DFT results

bare Cu(111), reaction [C5H9O2]* + HfCl4 → Cl* + [C5H9O2]HfCl3* at a full inhibitor layer of pivalic acid (bound by tBuCOOH → C5H9O2* + ½ H2; 3.4 per nm²), 1.48 nm² cell by r²SCAN+rVV10 -> Bader charge of the reacting Cu atom at the transition state 0.15 e, Bader charge of the reacting O atom at the transition state -1.29 e, Bader charge of the reacting Hf atom at the transition state 2.49 e, Bader charge of the reacting Cl atom at the transition state -0.63 e